compound & system & theory & intrinsic atomic orbital charge on the central Zn [e] & intrinsic atomic orbital charge on the leaving O [e] \\
\hline
third transition state in the aqueous cleavage of the Zn-O bond of Zn(OH)(H2O)2-OSn(OH)3 (a cluster model of an oxide of In, Ga, Zn or Sn, such as IGZO or ITO) by HF2⁻ & 3 further explicit waters, etchant at 1 mol/L, a path on which the metal first binds the new group; at this point: Zn-O breaks & ωB97M-V/SMD//B3LYP-D4 & 1.59 & -0.91 \\